Calculated properties

Formula	Case	Method	Remark	log10(R_Ru(0001)/R_SiO2) for uptake at 150 °C	log10(R_Ru(0001)/R_SiO2) for uptake at 250 °C	log10(R_Ru(0001)/R_SiO2) for uptake at 350 °C
bare ruthenium(0001) versus amorphous SiO2, OH coverage 4.1 nm⁻²	initial uptake of (tert-butylimido)tris(dimethylamido)tantalum after the inhibitor aniline (100 Pa; a full layer wherever it stays), under 10 Pa of precursor	transition-state theory on r²SCAN+rVV10 (no better than guessing on published processes)	this method missed its lab check on sticking probabilities; first steps on ideal surfaces, not a film's selectivity; one patch of a glass that a learned potential made; the slab has a lower form; this approach missed its lab check on selectivity; uptake on Ru(0001) is rough	-4.3	-5.6	-6.3